Computed values

compound  functional  remark  reaction enthalpy at 298 K [kJ/mol]
the gas-phase reaction RhBr3 + H2 → RhHBr2 + HBr  ωB97M(2)//PBE0-D3(BJ)  not checked against measurements; a ground state's spin is unsure  23.3